First-principles data

Q: What does r2SCAN+rVV10 give for the band of the bend of OH bonded to Si (mixed with the rock of CH3 bonded to C; the highest in wavenumber of 3 such; one mode per cell) at the reacting site after the step O-H* + Mo(NtBu)2(NMe2)2 → O-Mo(NtBu)2(NMe2)* + HNMe2 on SiO2(101) (α-cristobalite, 4.9 single silanols/nm²) (cell covering 1.6 square nanometres) (remark: the product may have lower forms)?
A: The share of the assigned vibration in the band is 37 %.

Q: What does r2SCAN+rVV10 give for the band of the twist of SiH2 bonded to C and Si (mixed with the rock of CH3 bonded to Si; bend of SiH bonded to three Si; one mode per cell) at the reacting site after the step SiH3CH3(g) → SiH2CH3* + H* (at two bonded surface atoms (bare Si and bare Si)) on otherwise H-saturated Si(110) surface (cell covering 1.3 square nanometres) (remark: the product may have lower forms)?
A: The share of the assigned vibration in the band is 56 %.

Q: What does r2SCAN+rVV10 give for the band of the rock of CH3 bonded to N (mixed with the Hf-N stretch of N bonded to two C and Hf; the 4th highest in wavenumber of 4 such; one mode per cell) at the reacting site after the step N-H* + HfCp(NMe2)3 → N-Hf(C5H5)(NMe2)2* + HNMe2 on β-Si3N4(0001) surface terminated with 6.0 NH2 and 6.0 NH per nm² (cell covering 1.5 square nanometres) (remark: the product may have lower forms; less sure, as it couples to atoms that were held)?
A: The share of the assigned vibration in the band is 37 %.